Computed values

LDA predicts that W3CrSb8 in P422 (remark: not the ground state; doubtful: it includes the strain energy of another functional's geometry) has a mixing energy relative to CrSb2 and WSb2 in the I4/mcm structure of -10.84 meV per atom.
SCAN predicts that WCrSb4 in I422 (remark: doubtful: it includes the strain energy of another functional's geometry) has a mixing energy relative to CrSb2 and WSb2 in the I4/mcm structure of -4.204 meV per atom.